gaseous SiClBrI, name: bromochloroiodosilyl radical
functional: ωB97X-D3(BJ)
Hirshfeld spin population on the Br atom: 0.12
Hirshfeld spin population on the I atom: 0.17

decomposition of surface-bound CH3C(CH2)(CH3)NH2 to surface-bound CH3C(CH)(CH3)NH2 and hydrogen adatom on Mo(110)
functional: optB88-vdW//rev-vdW-DF2
remark: not checked against measurements
reaction energy with each species adsorbed separately: -0.58 eV

polar orthorhombic HfO2 (space group Pca2_1) with 6.25% of the cations replaced by Ca and 6.25% by Mo, cell and ions relaxed to zero stress, single Hf28Ca2Mo2O64 SQS cell, single-domain state, 1 along the long axis, 3 along P measured from the fluorite phase
functional: r²SCAN
remark: not checked against measurements
stiffness matrix element C44: 86 GPa
stiffness matrix element C55: 78 GPa
stiffness matrix element C66: 117 GPa

the reaction CH3CH(O)CHN(CH2)CH2* → CH3CHCHN(CH2)CH2* + O* on Si-terminated NiSi2(111)
functional: harmonic transition-state theory on RPBE//rev-vdW-DF2
remark: a lower minimum than the products' lies just after the saddle
base-10 logarithm of the per-site reverse rate constant in s⁻¹ at 300 °C and unit coverages: 2.2

TiO2:Zr (rutile, 6 Zr_Ti in 8 f.u.), one special quasirandom structure, stress-free, monoclinic Cm, axes of the ideal rutile cell ordered a ≤ b
functional: PBEsol
remark: the same calculation in PBEsol on the r2SCAN+rVV10 structure missed its lab check
electronic contribution to the permittivity along a: 5.31
relative permittivity at optical frequencies for E ∥ b: 5.31
ε∞ (E ∥ c): 6.11

rutile TiO2 with 1 Ti replaced by Sc and 1 O by F in a supercell of 16 formula units, lowest-energy ordering found, stress-free Cm structure, ideal rutile setting with a ≤ b, clamped single-domain response at 0 K
functional: PBEsol
remark: the same calculation in r2SCAN+rVV10 missed its lab check; a very soft mode makes the permittivity uncertain along one axis; functionals disagree on how polar it is; the cell is polar, so this may be a frozen ferroelectric's response; undoped rutile TiO2 comes out much too soft
orientationally averaged static dielectric constant: 630
a-axis static dielectric constant: 610
static κ along the b axis: 610
εc(0): 690

adsorbed layer of I atoms on Al-terminated theta-CuAl2(001), lateral cell area: 1.46 nm²
functional: optB88-vdW//rev-vdW-DF2
remark: not checked against measurements
E_f per adsorbate at 6.2 nm⁻² (average, referenced to I2(g)): -1.69 eV
E_f per adsorbate at 6.8 nm⁻² (average, referenced to I2(g)): -1.55 eV

Co(0001) (clean surface), ordered monolayer of the alkyne C14H26 (R-C≡CH → RCC* + ½ H2, R = dodecyl), surface density 4.76 molecules per nm², 1 in each cell
functional: BEEF-vdW on rev-vdW-DF2 geometries
remark: not checked against measurements; uncertain by about 0.2 μB
adsorbate-induced shift in the spin moment of the FM slab: -1.2 μB per molecule

pristine TiN(100), surface N atom (bonded to 5 Ti, and to In of the adsorbate; level with the adsorbate-free surface's top heavy atom) beside intact adsorbed InMe3, areal coverage of 0.86 per square nanometer
functional: PBEsol ΔSCF on r2SCAN+rVV10 geometries
remark: its lab check passed, but had no case like this
N 1s XPS peak position on a Fermi-referenced binding-energy scale calibrated with one measured line: 397.31 eV
N 1s chemical shift referenced to the substrate's own N 1s line: -0.12 eV

OsAl in Pm-3m, #221, N_i, in equilibrium with N2 at 1 bar, compound phases excluded
functional: PBEsol on rescaled r2SCAN geometries
remark: not checked against measurements
log₁₀ solubility of N (N/host atomic ratio) at 100 °C: -16.9
log₁₀ solubility of N (N/host atomic ratio) at 400 °C: -11.4
log₁₀ solubility of N (N/host atomic ratio) at 800 °C: -8.7

zincblende silicon carbide, W_Si, lowest-energy structure taken separately for each charge
functional: HSE06
remark: not checked against measurements
ΔV_rel (q = +2, EF = EV): 5.5 Å^3
relaxation volume ΔV_rel of the +2 charge state, Fermi energy at the conduction band edge: 4.7 Å^3
rate of change of the formation energy with equibiaxial tensile strain in (001), charge +2, Fermi level at the top of the valence band: -106 meV/%
strain coefficient of the formation energy for uniaxial stress along [110], tension positive, charge state q = +2, EF = VBM: -56 meV/%

Mo_n (n = 3) on a fluorinated α-Al2O3(0001) slab with 15.3 bridging F per nm², adsorption only, no surface reaction
functional: rev-vdW-DF2
remark: the same calculation in r2SCAN+rVV10 missed its lab check; the flat form isn't level
energy of the heaped or upright form less the flat-lying form: 0.03 eV